Computed values

Task: estimate the r²SCAN+rVV10 result for the (100) surface of In3AlP4 (space group P-43m).
Answer: surface energy σ 1.1 J m-2

Task: estimate the r²SCAN+rVV10 result for a (10-2)-oriented MgLu2Te4 surface (space group P2/m).
Answer: surface energy σ 0.5 J m-2

Q: What does r²SCAN give for a (105)-oriented Ag2PdLa surface (space group I4/mmm)?
A: The surface energy σ is 0.8 J m-2.

Task: estimate the r²SCAN result for the (210) surface of Ti3B2 (space group P4/mbm).
Answer: surface energy σ 2.9 J m-2

Q: What does r²SCAN give for the (100) surface of TiTa2Mo (space group F-43m)?
A: The surface energy σ is 2.5 J m-2.

Task: estimate the r²SCAN result for a (102)-oriented Pd3IrLa2Ge4 surface (space group P4mm).
Answer: surface energy σ 1.2 J m-2

Q: What does r²SCAN+rVV10 give for a (22-1)-oriented In7PdAg8Te8Se8 surface (space group C2)?
A: The surface energy σ is 0.4 J m-2.

Task: estimate the r²SCAN result for the (103) surface of LaPd2Al2 (space group P4/nmm).
Answer: surface energy σ 1.2 J m-2

Task: estimate the r²SCAN result for the (11-1) surface of Pb5Zr4TiO15 (space group Cm).
Answer: surface energy σ 1.0 J m-2

Q: What does r²SCAN give for a (01-12)-oriented AlRh4Ge3 surface (space group R3)?
A: The surface energy σ is 1.4 J m-2.

Task: estimate the r²SCAN result for a (110)-oriented N2H8NaAlF6 surface (space group Fm-3m) (remark: perhaps lowered by a distortion).
Answer: surface energy σ 0.5 J m-2

Task: estimate the r²SCAN result for a (110)-oriented PtSc2Si surface (space group Amm2).
Answer: surface energy σ 1.4 J m-2

Task: estimate the r²SCAN result for a (100)-oriented Zn8MgCa7O16 surface (space group Cm).
Answer: surface energy σ 1.0 J m-2

Task: estimate the r²SCAN result for the (001) surface of Sr4Ca11AgO16 (space group I4/mmm).
Answer: surface energy σ 0.7 J m-2

Q: What does r²SCAN+rVV10 give for a (001)-oriented Li8As2Se surface (space group Immm)?
A: The surface energy σ is 0.6 J m-2.

Q: What does r²SCAN give for the (011) surface of Y2Co2Cu (space group Immm)?
A: The surface energy σ is 1.4 J m-2.

Q: What does r²SCAN give for a (11-20)-oriented Zn5Se4S surface (space group R3m)?
A: The surface energy σ is 0.4 J m-2.

Q: What does r²SCAN give for a (11-20)-oriented Ga2Sr3O6 surface (space group R3c)?
A: The surface energy σ is 1.6 J m-2.

Q: What does r²SCAN give for the (10-13) surface of CaPdTeO6 (space group P-31c) (remark: may be polar)?
A: The surface energy σ is 1.3 J m-2.

Task: estimate the r²SCAN result for a (010)-oriented Sn2Zn2AsP3 surface (space group C2).
Answer: surface energy σ 0.9 J m-2

Task: estimate the r²SCAN result for a (001)-oriented Nd3Si6N11 surface (space group P4bm) (remark: may be polar).
Answer: surface energy σ 2.2 J m-2

Q: What does r²SCAN give for the (20-25) surface of Nd4TiSn3O14 (space group R-3m) (remark: may be polar)?
A: The surface energy σ is 1.5 J m-2.

Task: estimate the r²SCAN result for a (110)-oriented Ga3ZnBa surface (space group I4mm).
Answer: surface energy σ 0.9 J m-2

Q: What does r²SCAN+rVV10 give for a (10-11)-oriented InPr2Te surface (space group R-3m)?
A: The surface energy σ is 1.0 J m-2.

Q: What does r²SCAN give for the (101) surface of AgMg2AlSe4 (space group I-42m)?
A: The surface energy σ is 0.5 J m-2.

Task: estimate the r²SCAN result for the (221) surface of Eu3PbO (space group Pm-3m).
Answer: surface energy σ 0.9 J m-2

Task: estimate the r²SCAN result for a (001)-oriented Ga3CuAs2Te2 surface (space group P-4m2) (remark: may be polar).
Answer: surface energy σ 1.0 J m-2

Task: estimate the r²SCAN result for the (312) surface of Zn5TeSe4 (space group I-4).
Answer: surface energy σ 0.4 J m-2

Task: estimate the r²SCAN+rVV10 result for the (221) surface of L12 ScIr3 (space group Pm-3m).
Answer: surface energy σ 2.8 J m-2

Task: estimate the r²SCAN result for a (311)-oriented GaMg6LiO8 surface (space group Fm-3m) (remark: may be polar).
Answer: surface energy σ 2.1 J m-2

Q: What does r²SCAN give for a (110)-oriented CoHoC surface (space group P42/mmc)?
A: The surface energy σ is 2.3 J m-2.

Task: estimate the r²SCAN result for a (230)-oriented CdLi2GeS4 surface (space group Pmn21).
Answer: surface energy σ 0.3 J m-2